First-principles data

At the DFT-r2SCAN level, Mn at the Cu(111)/α-Al₂O₃(0001) coincidence interface with O-terminated α-Al₂O₃ (most stable solute position, Γ = 1/0.72 atoms/nm², 13:4 interface supercell, twisted by 13.9°, Al₂O₃ lattice strained -4.2% and -4.2%) (remark: an idealized interface, with no sites tried inside the Al2O3; a lower, rearranged form isn't counted; the host has moments that may be an artifact) shows a shortest Mn-O distance from the solute of 1.87 Å, a shortest Mn-Cu distance from the solute of 2.48 Å, a Bader charge of the Mn solute of 1.31 e, a Hirshfeld magnetic moment of the Mn solute of 3.53 μB and a Voronoi volume of the Mn solute of 10.5 Å³.